Computed values

At the DD-PBE0 on HSE06 geometries level, Al on Ge's site next to Y on Ge's site in α-quartz GeO2 (P3121) (charge -1, spin 1/2, about C1 symmetry, nucleus: Y with 4 O at 2.07 to 2.22 Å, part of the defect, 2.22 Å from the atom with the most spin) (remark: the isotropic part lacks core polarization) shows an isotropic ⁸⁹Y hyperfine coupling a of 8.35 MHz and an axial ⁸⁹Y hyperfine coupling b (A∥ = a + 2b) of -1.46 MHz.
At the PBEsol on HSE06 geometries level, the ($\mathrm{La_{Hf}}$–$\mathrm{Y_{Zr}}$) defect complex in ordered Hf$_{0.5}$Zr$_{0.5}$O$_{2}$ (Pc, #7) (polar orthorhombic phase, Hf and Zr in alternate (001) planes, charge -1, spin 1/2, about C1 symmetry, nucleus: Y with 7 O at 2.16 to 2.37 Å, part of the defect, 6.97 Å from the atom with the most spin) (remark: this charge is never the stable one; the defect's images may have set the spin's place; the isotropic part lacks core polarization) shows an isotropic ⁸⁹Y hyperfine coupling a of 0.23 MHz and an axial ⁸⁹Y hyperfine coupling b (A∥ = a + 2b) of -0.03 MHz.